First-principles data

When Rb3Y2(AsO4)3 in C2 is calculated with DFT-r2SCAN, the optical dielectric constant calculated with r2SCAN is 2.98.

When K2O in I41/amd, #141 is calculated with DFT-r2SCAN, the optical dielectric constant calculated with r2SCAN is 3.30.